Calculated properties

* monoclinic gallium(III) oxide, hydrogen interstitial complexed with oxygen-site carbon, charge 0, spin 1/2, on the O site with 3 Ga at a mean 1.91 Å, about Cs symmetry, nucleus: Ga with 4 O at 1.83 to 1.87 Å, 3.51 Å from the atom with the most spin, mean of 2 alike: HSE06 (remark: this charge is never the stable one; the isotropic part lacks core polarization) Fermi contact term for ⁶⁹Ga -7.62 MHz, anisotropic part (A∥ − a_iso)/2 of the ⁶⁹Ga hyperfine interaction 0.30 MHz
* gallium(III) arsenide (GaAs), nitrogen interstitial, charge 0, spin 1/2, about C2v symmetry, nucleus: Ga with 1 N at 1.92 Å and 3 As at 2.42 to 2.56 Å, 3.01 Å from the atom with the most spin, mean of 2 alike: HSE06 (remark: the isotropic part lacks core polarization) Fermi contact term for ⁶⁹Ga 140 MHz, anisotropic part (A∥ − a_iso)/2 of the ⁶⁹Ga hyperfine interaction 5.60 MHz
* wurtzite GaN in P63mc, interstitial H next to interstitial N, charge +1, spin 1/2, about C1 symmetry, nucleus: Ga with 4 N at 1.90 to 1.94 Å, 1.92 Å from the atom with the most spin: HSE06 (remark: the isotropic part lacks core polarization) Fermi contact term for ⁶⁹Ga -60.9 MHz, anisotropic part (A∥ − a_iso)/2 of the ⁶⁹Ga hyperfine interaction -1.79 MHz
* IGZO (InGaZnO4) in P2/m, No. 10, zinc vacancy defect complexed with oxygen-site nitrogen, Ga and Zn ordered in rows, charge -2, spin 1/2, on the O site with 2 Ga and 2 Zn at a mean 2.03 Å, about Cs symmetry, nucleus: Ga with 4 O at 1.89 to 2.05 Å and 1 N at 1.90 Å, 1.9 Å from the atom with the most spin, mean of 2 alike: DD-PBE0 on HSE06 geometries (remark: the isotropic part lacks core polarization) Fermi contact term for ⁶⁹Ga -137 MHz, anisotropic part (A∥ − a_iso)/2 of the ⁶⁹Ga hyperfine interaction 1.89 MHz
* gallium(III) phosphide (GaP), gallium vacancy defect, charge -2, spin 1/2, about C3v symmetry, nucleus: Ga with 4 P at 2.36 to 2.37 Å, 4.5 Å from the atom with the most spin, mean of 3 alike: r2SCAN on HSE06 geometries (remark: the isotropic part lacks core polarization; in a test radical the isotropic part was over 25% off the all-electron value) Fermi contact term for ⁶⁹Ga -10.1 MHz, anisotropic part (A∥ − a_iso)/2 of the ⁶⁹Ga hyperfine interaction -0.40 MHz